DFT results

1. Ge3S2SeSn3Te3 (Cm): rVV10 lattice constant a 7.336 Å, lattice constant b 12.71 Å, lattice constant c 7.709 Å, density 5.359 g/cm³, mean distance to the nearest neighbour 2.831 Å, β of the conventional cell 108.5 °
2. Y2TaNbO8 (P2): vdW-DF2 mean electron effective mass 3.71 m_e